Simulation summary

With TASK, we obtain for oxygen at an interstitial site near the junction of monoclinic-phase HfO₂(001) and amorphous SiO₂ (depth of 5.5 Å in amorphous SiO₂ from interface 1, 1 O neighbor(s) in charge state +2, 2 Si neighbor(s) in charge state -2) (remark: one site in one model; includes a wider rearrangement of the stack; the defect moves or rebonds away from this site; not converged with the cell's size; its depth differs with its charge; the same calculation in HSE06 missed its lab check) a transition level above valence band of monoclinic HfO2 (+2/-2) of 1.62 eV.